[HSE06 hybrid DFT] CrScAsO6 (P42nm): largest sphere-integrated Cr moment magnitude = 1.74 μB